Q: What does r²SCAN give for Ca3AlN3 (space group P21/c)?
A: The theoretical density is 3.09 g/cm³, the formation energy with respect to competing phases is -8 meV atom⁻¹ and the cohesive energy is 4.67 eV per atom.
When Ca3AlN3 (P21/c) is measured, the density is 2.993 g/cm³ (monoclinic, single crystal, calculated from X-ray cell).

Task: estimate the r²SCAN result for IrAg₇ (space group #225).
Answer: theoretical density 11.75 g/cm³, formation energy with respect to competing phases 168 meV atom⁻¹, cohesive energy 3.23 eV per atom and total density of states (TDOS) at EF 0.38 per eV per atom